{"formula": "Sr2Cu2NiO2Se2", "sg": "I4/mmm", "xc": "r2SCAN+rVV10", "E_f [eV atom⁻¹]": -1.5}
{"formula": "PdCu4Sb", "sg": "F-43m, No. 216", "xc": "r2SCAN-L", "E_f [eV atom⁻¹]": 0.0}
{"formula": "CdAl2Te2Se2", "sg": "C2, No. 5", "xc": "r2SCAN-L", "remark": "doubtful: it includes the strain energy of another functional's geometry", "E_f [eV atom⁻¹]": -0.7}
{"formula": "YAgAl", "sg": "P-62m, No. 189", "xc": "HSE", "remark": "doubtful: it includes the strain energy of another functional's geometry", "E_f [eV atom⁻¹]": -0.5}
{"formula": "ordered PbSi0.25Ge0.75", "sg": "R3m, No. 160", "xc": "r2SCAN+rVV10", "E_f [eV atom⁻¹]": 0.3}
{"formula": "RaCaSe2", "sg": "R-3m, No. 166", "xc": "GGA-PBEsol", "E_f [eV atom⁻¹]": -1.9}
{"formula": "Zr4AuAlN2", "sg": "P-6m2, No. 187", "xc": "r²SCAN", "E_f [eV atom⁻¹]": -1.2}
{"formula": "NiGa2Se4", "sg": "I-4", "xc": "GGA-PBEsol", "E_f [eV atom⁻¹]": -0.4}